DFT results

Q: What does HSE06 give for O_i near the SiO2/4H-SiC interface, polar (0001) and (000-1) faces (7.2 Å into 4H-SiC from interface 1, Si face (0001) of 4H-SiC against SiO2, bonded to 1 C + 2 Si at charge +2 and to 4 Si at charge -2) (remark: one site in one model; a metastable level; this method missed its lab check)?
A: The vertical level above valence band of 4H-SiC (charge -1 to -2) is 1.91 eV, the relaxation energy after the vertical transition (charge -1 to -2) is 1.01 eV and the mass-weighted displacement ΔQ between the charge states (-1/-2) is 1.8 amu^½ Å.